We ran SOGGA11 on the point defect Ni_{Al} in tetragonal AgCu2AlS4 in I-42m (sublattice concentration 1/4) and found that its substitutional energy is 2.3 eV. When the point defect Cd_{Nb} (7-fold site) in monoclinic Nb3B4 in C2/m (sublattice concentration 1/15) is calculated with TM (remark: doubtful: it includes the strain energy of another functional's geometry), the substitutional energy is 3.9 eV. When the point defect Br_{O} (site 1 of 4) in monoclinic SrAl4O7 (strontium dialuminate) in C2/c (sublattice concentration 1/28) is calculated with HSE06, the substitutional energy is 7.0 eV. When the point defect Se_{P} (site 4 of 5) in orthorhombic ordered NbAs0.125P0.875 in Amm2 (sublattice concentration 1/14) is calculated with HSE06 (remark: doubtful: it includes the strain energy of another functional's geometry), the substitutional energy is 0.6 eV. When the point defect Na_{Sr} (10-fold site) in tetragonal Sr3TiO5 in I4/mcm (sublattice concentration 1/12) is calculated with r2SCAN, the substitutional energy is 4.1 eV. We ran r2SCAN on the point defect Co_{Ni} in orthorhombic ZrNiSi2 in Cmcm (sublattice concentration 1/8) and found that its substitutional energy is 0.2 eV. When the point defect Cd_{Ge} (site 2 of 3) in calcium metagermanate wollastonite (sublattice concentration 1/6) is calculated with HSE06, the substitutional energy is 6.9 eV. When the point defect Hg_{Zn} (4-fold site) in rhombohedral KZn4P3 in R-3m (sublattice concentration 1/16) is calculated with PET-OMat-S (machine-learned potential), the substitutional energy is 0.9 eV.